Relaxed structures from a DFT study of the gas-phase addition WOF4 + N2H4 → W(NH2NH)(OH)F4

They can include metastable forms and fragments. Learned potentials proposed many of the starting structures.

A free molecule (4 F, 4 H, 2 N, 1 O and 1 W atoms, singlet), relaxed in ωB97X-D3(BJ):
12
pbc="F F F"
W 0.592 0.199 0.153
F 2.129 0.745 1.085
F 1.004 1.743 -0.889
F 1.51 -0.76 -1.138
F -0.553 1.352 1.086
N -0.987 -0.939 -0.228
H -1.754 -1.072 0.421
N -1.134 0.113 -1.132
H -1.827 0.83 -0.94
H -1.063 -0.156 -2.107
O 0.66 -1.102 1.555
H 1.421 -0.954 2.133
